Computed values

Formula & Symmetry & Method & Remark & E$_{mix}$ (ref. NiSn and NiIn, both P63/mmc) [meV atom⁻¹] \\
\hline
Ni$_{3}$In$_{2}$Sn & R32 & HSE06 & doubtful & -1.590 \\
Ni$_{6}$InSn$_{5}$ & R32 & BLYP & doubtful: it includes the strain energy of another functional's geometry & -5.676 \\